a freestanding (001)-oriented HfO2 thin film 6 cation layers thick, cut from the ferroelectric orthorhombic Pca2_1 phase (polar axis [001], 1 HCl added to each side of the 26 Å² surface cell, positive and negative refer to the as-cut polarization) was studied in LDA on r2SCAN+rVV10 geometries (remark: not checked against measurements; the film left that phase as it relaxed, and what it became depends on the search), where its surface excess energy per unit area relative to the parent crystal and gaseous HCl at 0 K, averaged over both sides equals 0.328 J m⁻² and its formation energy relative to monoclinic P21/c bulk and gas-phase HCl at 0 K equals 138.0 meV per cation.

a freestanding (101)-oriented Hf0.5Zr0.5O2 thin film 8 cation layers thick, cut from the ferroelectric orthorhombic Pca2_1 phase (2 H2O adsorbed for every 37 Å² of each face, alternately stacked Hf and Zr planes, polar direction parallel to c) was studied in r2SCAN+rVV10 (remark: not checked against measurements; includes the effect of the field from its faces' net charge; it may have no barrier to the lower form; only metastable), where its surface excess energy per unit area relative to the parent crystal and gaseous H2O at 0 K, averaged over both sides equals 0.614 J m⁻², its formation energy relative to monoclinic P21/c bulk and gas-phase H2O at 0 K equals 215.0 meV per cation and its E − E_min (E_min: lowest energy found for this film) equals 99 meV per cation.

Within PBEsol on r2SCAN+rVV10 geometries, a free-standing (010) film of 2 cation layers cut from polar orthorhombic (Pca21) ZrO2 (polar axis c, bare) (remark: not checked against measurements; the film left that phase as it relaxed, and what it became depends on the search) is found to have a surface excess energy per unit area relative to the parent crystal, averaged over both sides of 1.261 J m⁻², an energy with respect to the bulk monoclinic (P21/c) phase of 1107.1 meV per cation and a size of the vacuum-level shift from one face to the other of 0.00 eV.